## Lu2In3Sn3 (Pmm2)
WC results
N(E) within ~0.2 eV of EF: 0.513 states/eV per atom

## ZrGa3 (I4/mmm), on the lattice of TaGa3
DFT-r2SCAN results
N(E) within ~0.2 eV of EF: 0.248 states/eV per atom
average Fermi velocity: 7.861 10⁵ m/s

## Ga2AlBi3 (P-3m1)
PBE+D3(BJ) results
remark: doubtful: the k-mesh, or the interpolation on it, may be too coarse
N(E) within ~0.2 eV of EF: 0.524 states/eV per atom

## Co2ZrSi2 (I4/mmm), +1.5% shear strain between [100] and [001]
DFT-PBEsol results
N(E) within ~0.2 eV of EF: 0.516 states/eV per atom
total energy per atom referenced to zero strain: 1.139 meV atom⁻¹
shear stress: 1.850 GPa

## WCoNiSi6 (P3m1), at 2.5 GPa
DFT-PBE results
N(E) within ~0.2 eV of EF: 0.275 states/eV per atom

## MgCu2-type ZrW2, -3.6% biaxial strain in the (001) plane
DFT (LDA) results
N(E) within ~0.2 eV of EF: 0.483 states/eV per atom

## ordered Hf0.6Zr0.4C (C2/m), -1.6% uniaxial strain along [001]
WC results
N(E) within ~0.2 eV of EF: 0.143 states/eV per atom

## PdPtTe2 (P-3m1), +1.2% uniaxial strain along [1-100]
DFT-PBE results
N(E) within ~0.2 eV of EF: 0.553 states/eV per atom
total energy per atom referenced to zero strain: 0.548 meV atom⁻¹
applied uniaxial stress (σ > 0 for tension): 0.626 GPa